When the initial uptake of HfCl4 after the inhibitor diethyl sulfide (100 Pa; a layer with a one-molecule gap in each cell wherever it stays) on bare Cu(111) versus amorphous SiO2 with 4.1 OH per nm² (precursor at 10 Pa) is calculated with transition-state theory on r²SCAN+rVV10 (no better than guessing on published processes) (remark: this method missed its lab check on sticking probabilities; first steps on ideal surfaces, not a film's selectivity; one patch of a glass that a learned potential made; the limits are for a further step that takes 1 s or no time; the slab has a lower form; this approach missed its lab check on selectivity; uptake on Cu(111) is rough), the lower bound on log10 of the ratio of uptake rates, Cu(111) to SiO2, at 150 °C is -3.0, the lower bound on log10 of the ratio of uptake rates, Cu(111) to SiO2, at 250 °C is -2.2, the lower bound on log10 of the ratio of uptake rates, Cu(111) to SiO2, at 350 °C is -7.1, the upper limit of the common logarithm of the uptake rate on Cu(111) divided by that on SiO2, 150 °C is 0.0, the upper limit of the common logarithm of the uptake rate on Cu(111) divided by that on SiO2, 250 °C is 0.0 and the upper limit of the common logarithm of the uptake rate on Cu(111) divided by that on SiO2, 350 °C is 0.0.